DFT results

When an O atom (bonded to 2 In and 1 Zn; 3.08 Å from the defect) at an O vacancy holding two H (charge 0; as two H on metals; the missing O was bonded to 3 Zn; nearest metals Zn at 1.6 Å, Zn at 2.1 Å, Zn at 2.3 Å, Zn at 3.1 Å and In at 3.7 Å) in amorphous InGaZnO4 cooled from the melt at 270 K/ps is calculated with r2SCAN (remark: such values missed their lab check; a learned potential made the glass), the quadrupole coupling C_Q of ¹⁷O is 3.59 MHz and the field-gradient asymmetry η is 0.79.
We ran ωB97M-V/SMD//B3LYP-D4 with no outer waters on [Cu(C2H8N2)2(H2O)2]²⁺(aq) (octahedral, doublet, ligand bound by 4 amine N; ligand, in any protonation state: ethylenediamine) and found that its Wiberg bond order from Cu to the ligand's amine N is 0.23 and its Wiberg bond order from Cu to water is 0.04.
We ran r2SCAN on a Cl substitutional on Al in Cu3Al (Pmmn, #59) (a < b setting) (remark: not checked against measurements) and found that its formation energy relative to that of Cl's most stable site (extreme Cu-rich limit, where a native defect costs no energy) is 0.00 eV, its formation energy relative to that of Cl's most stable site (extreme Al-rich limit, where a native defect costs no energy) is 0.17 eV and its formation energy relative to that of Cl's most stable site (chemical potentials midway between their two extremes) is 0.00 eV.
When polar orthorhombic (Pca21) HfO2 with Y on 12.5% of the cation sites and Ta on 12.5% of the cation sites (stress-free, one quasi-random Hf24Y4Ta4O64 cell) is calculated with HSE06 on r²SCAN+rVV10 geometries (remark: not checked against measurements), the calculated band gap (counting any defect levels) is 5.23 eV.
When H2O adsorbed on bare β-Si3N4(0001) (coverage 0.67 per nm², reacted: split into OH (on Si) and H (on N), 1 O-H bond opened) is calculated with rev-vdW-DF2//r²SCAN+rVV10 (remark: not checked against measurements; the surface is metastable, as it has a lower form; other products may be lower), the reactive adsorption energy from the gas (negative if exothermic) is -3.82 eV.
We ran r²SCAN+rVV10 on a freestanding ZrO2 membrane with (101) faces and 8 cation layers, derived from the polar oIII polymorph (Pca2_1) (polar axis c, each side gains 1 HCl for every 37 Å² cell, face names follow the film's polarization when cut) (remark: not checked against measurements; the film left that phase as it relaxed, and what it became depends on the search) and found that its excess energy per surface area (mean of both faces, relative to the crystal and free HCl at 0 K) is 0.829 J/m², its energy relative to the bulk monoclinic (P21/c) phase and free HCl at 0 K is 274.5 meV per cation and its energy change from the bare film (per HCl taken up, negative if favorable) is -3.042 eV.
We ran HSE06 on interstitial C in zinc-blende GaAs (F-43m) (charge 0, spin 1, about Cs symmetry, nucleus: Ga with 1 C at 1.97 Å and 3 As at 2.43 to 2.54 Å, 1.97 Å from the atom with the most spin, the higher in isotropic coupling's size of 2 such) and found that its net spin on the atom (in its Voronoi cell) is 0.022 electrons, its net s spin on the atom (in its PAW sphere) is 0.009 electrons, its net p spin on the atom (in its PAW sphere) is 0.004 electrons and its net d spin on the atom (in its PAW sphere) is 0.028 electrons.
We ran PBEsol on r²SCAN+rVV10 geometries on a wurtzite Al0.67Sc0.33N(0001) capacitor with short-circuited Ta(110) electrodes (8 cation planes thick, ordered alloy with zigzag chains of the rarer cation, bcc Ta strained to fit the film, single domain) (remark: the same calculation in HSE06 missed its lab check; the electrode is strained by up to 5.2%; an interface reacted) and found that its electron barrier (interface that the polarization points away from) is 0.67 eV, its electron barrier (interface that the polarization points toward) is 0.74 eV, its hole barrier (interface that the polarization points away from) is 2.16 eV and its hole barrier (interface that the polarization points toward) is 2.08 eV.
When the reaction Ru(chd)(CO)3 → Ru(chd)(CO)2* + CO (Ru(chd)(CO)3 = tricarbonyl(1,3-cyclohexadiene)ruthenium) on non-crystalline Al2O3 with 7.2 surface OH groups per square nanometer (cell footprint 1.11 nm², gas pressure set to 10 Pa) is calculated with transition-state theory on r²SCAN+rVV10 (remark: this method missed its lab check on sticking probabilities; one patch of a glass that a learned potential made; other bonds change too; the slab has a lower form), the Arrhenius activation energy of the reaction from the adsorbed state (250 °C) is 1.48 eV, the log10 of the prefactor of the reaction from the adsorbed state in s⁻¹ (250 °C) is 13.4, the log10 of the rate constant of the reaction from the adsorbed state in s⁻¹ (250 °C) is -0.9, the log10 of the reverse rate constant in s⁻¹ (250 °C) is 7.0 and the log10 of the reaction probability per collision (250 °C) is -11.2.
We ran HSE06 ΔSCF on r²SCAN+rVV10 geometries on a C atom (in C3H8HfN; bonded to 2 H, N and C) of the adsorbed product of the step O-H* + (O)2Hf(NEtMe)2* → (O)3Hf(NEtMe)* + HNEtMe (earlier: Hf(NEtMe)4 binds at O-H and loses NEtMe as HNEtMe, then the grafted group loses NEtMe as HNEtMe to another O-H) on non-crystalline SiO2 carrying 4.1 OH per nm² of surface (adsorbate coverage of 0.69 per nm²) (remark: its lab check passed, but had no case like this; one small patch, and a learned potential made the glass; the surface is metastable, as it has a lower form; the product may have lower forms) and found that its core-level C 1s binding energy (from the vacuum level of the adsorbate-free surface, calibrated to one measured line) is 291.39 eV.
When the gas-phase ion-pair formation e⁻ + AlH(nBu) → AlH⁻ + nBu⁺ (rearranged) + e⁻ is calculated with PBE0-D3(BJ)//ωB97X-D3(BJ) (remark: not checked against measurements), the thermochemical threshold energy at 0 K is 8.60 eV.
When the reaction GaBr3(CO)(g) + e⁻ → GaBr3⁻(g) + CO⁺(g) + e⁻ is calculated with PBE0-D3(BJ)//ωB97X-D3(BJ) (remark: not checked against measurements), the thermochemical threshold energy at 0 K is 12.22 eV.
We ran ωB97M-V/SMD//B3LYP-D4 on the first transition state in the aqueous oxidation of the Si-Si bond of Si(SiH3)(OH)2-SiH3 (a cluster model of silicon) by H2O2 with NH3 (3 further explicit waters, etchant at 1 mol/L, its parts already together, multistep oxidation; at this point: Si-O forms) and found that its Si-Si Wiberg bond order (bond to the leaving group) is 0.92, its intrinsic atomic orbital charge on the central Si is 1.07 e, its intrinsic atomic orbital charge on the leaving Si is 0.32 e and its Si-O Wiberg bond order (forming bond) is 0.18.
We ran r²SCAN+rVV10 on the reaction AsH2C(CH3)3(g) → AsHC(CH3)3* + H* (dissociative adsorption) at the two atoms of one dimer (bare Si and bare Si) on otherwise Cl-covered Si(001)-2×1 (2.36 nm² cell) (remark: not checked against measurements) and found that its adsorption energy before reaction (negative if bound) is -1.78 eV and its reaction energy (from the separated reactants to the product) is -2.58 eV.
We ran unimolecular rate theory on r²SCAN-D4//PBE0-D3(BJ) on gaseous WOI2 (10 Pa in N2 diluent (100 Pa)) (remark: the same calculation in ωB97M-V missed its lab check on main-group rates) and found that its log10 of an upper bound on the total one-step unimolecular decomposition rate in s⁻¹ (100 °C) is -31.2, its log10 of an upper bound on the total one-step unimolecular decomposition rate in s⁻¹ (200 °C) is -22.0, its log10 of an upper bound on the total one-step unimolecular decomposition rate in s⁻¹ (300 °C) is -16.2 and its log10 of an upper bound on the total one-step unimolecular decomposition rate in s⁻¹ (400 °C) is -12.1.
When the ligand-exchange pathway from NbBr5 + SiH2Cl2 to NbBr4Cl + SiH2BrCl in the gas phase is calculated with ωB97M-V//ωB97X-D3(BJ), the Eckart tunneling factor at the highest transition state (100 °C) is 1, the Eckart tunneling factor at the highest transition state (200 °C) is 1, the Eckart tunneling factor at the highest transition state (300 °C) is 1 and the Eckart tunneling factor at the highest transition state (400 °C) is 1.